Calculated properties

| Formula | Symmetry | Method | Long-wavelength refractive index | Electronic dielectric constant | Refractive index n (λ = 589 nm) | Static electronic birefringence | Birefringence Δn at 589 nm | Energy at which direct absorption first reaches 1 per micrometre [eV] |
|---|---|---|---|---|---|---|---|---|
| ThCu$_2$NaCl$_8$ | P-1 | r2SCAN+rVV10 shifted to the HSE06 gap | 2.02 | 4.08 | 1.78 | 0.514 | 0.228 | 1.05 |